15R-ZnS (R3m) / optPBE-vdW / ΔE (vs. P3m1 phase): 1.29 meV/atom